O adatom on free-standing monolayer SnS (puckered); dielectric-dependent range-separated hybrid r2SCAN (remark: one charge is never the lowest in HSE06 (negative U); such values missed their lab check); ε(0/-) − E_v: 2.35 eV; E_c − ε(0/-): 0.73 eV; vacuum-aligned ε(0/-1): -3.32 eV